Within r²SCAN+U+rVV10, monoclinic CoC2O4·2H2O is found to have a mean Bader charge (Co) of 1.47 e, a mean Bader charge (H) of 0.64 e, a mean Bader charge (C) of 1.74 e and a mean Bader charge (O) of -1.25 e.
HfTe2 (P63mc) was studied in r²SCAN+rVV10, where its absorption of a small sphere in water (400 to 700 nm) equals 19 μm²/μm³ and its absorption of a small sphere in water (700 to 1350 nm) equals 2.3 μm²/μm³.
SrCo2In5 (Immm) was studied in r2SCAN (remark: With all its spins parallel, the crystal lies 95 meV per spin above this order in r2SCAN, which is far more than in the model. So its spins don't follow the model, and none of these values can be relied on), where its mean spins with what they induce (Co) equals 1.41 μB.
Within r2SCAN, Ag8SF6 (R-3, no. 148) is found to have a bulk over shear modulus of 14.2, a longitudinal sound speed of 3.36 km/s, a transverse sound speed of 0.85 km/s, a mean sound speed of 0.97 km/s, a Debye temperature of 115 K and a minimum lattice thermal conductivity of 0.45 W/(m K).
Within r2SCAN, stannite SnCoCu2Se4 is found to have a largest spin moment within a sphere of 2.27 μB.
Hf2LiK3S6 (C2/m, no. 12) was studied in r²SCAN + spin-orbit coupling, where its valence spin splitting equals 0.00 meV, its valence spin splitting coefficient α equals 0.00 eV Å, its conduction spin splitting equals 0.00 meV and its conduction spin splitting coefficient α equals 0.00 eV Å.
Mn5VTa6 (Cmmm, no. 65) was studied in r2SCAN, where its magnetisation equals 0.11 T and its spin polarisation at Fermi level equals -50 %.
C6H6NNaO3S (P21/c, no. 14) was studied in r²SCAN + spin-orbit coupling, where its valence spin splitting equals 0.00 meV, its valence spin splitting coefficient α equals 0.00 eV Å, its conduction spin splitting equals 0.00 meV and its conduction spin splitting coefficient α equals 0.00 eV Å.
Within r2SCAN, Al4Ag3 (I4mm, no. 107) is found to have a mean Bader charge (Ag) of -0.56 e and a mean Bader charge (Al) of 0.42 e.
RuCl2F5 (P-1, no. 2) was studied in r²SCAN+rVV10, where its net magnetic moment equals 0.00 μB per atom.
Tm2OS2 (P21/c, no. 14) was studied in r²SCAN shifted to the HSE06 gap, where its refractive index at long wavelengths equals 2.36, its electronic permittivity equals 5.59, its refractive index at 589 nm equals 2.46, its birefringence at long wavelengths equals 0.068, its birefringence at 589 nm equals 0.080 and its Abbe number equals 20.
Co15Cr2Y2 (R-3m, no. 166) was studied in r2SCAN, where its mean Bader basin volume (Y) equals 14.0 Å³, its mean Bader basin volume (Cr) equals 10.8 Å³ and its mean Bader basin volume (Co) equals 12.8 Å³.
Zn6ScY2 (P6/mmm, no. 191) was studied in r2SCAN, where its resistivity times mean free path along worst axis equals 17.1 ×10⁻¹⁶ Ω m².
CrBaS3 (Pnma, no. 62) was studied in r2SCAN, where its quadrupole coupling size (Cr) equals 9.22 MHz and its highest NQR line (Cr) equals 4.61 MHz.
ZrAgNaTe3 (P21/m, no. 11) was studied in r²SCAN+rVV10, where its nearest neighbours (Ag–Te) equals 2.74 Å, its nearest neighbours (Zr–Te) equals 2.85 Å and its nearest neighbours (Na–Te) equals 3.24 Å.
ReFrF6 (R-3m, no. 166) was studied in HSE06, where its calculated band gap equals 1.89 eV.